## Pt2InAl (P63/mmc)
r2SCAN meta-GGA results
interband ε<sub>2</sub> averaged over 800–2500 nm: 17

## intermetallic LaYMgAg (F-43m)
r2SCAN meta-GGA results
interband ε<sub>2</sub> averaged over 800–2500 nm: 31

## As<sub>2</sub>Se<sub>3</sub>SiY<sub>6</sub> (C2/m)
r2SCAN meta-GGA results
interband ε<sub>2</sub> averaged over 800–2500 nm: 1.4

## strontium palladium gallium silicide SrPdGaSi<sub>2</sub> (I-4m2)
r2SCAN meta-GGA results
interband ε<sub>2</sub> averaged over 800–2500 nm: 21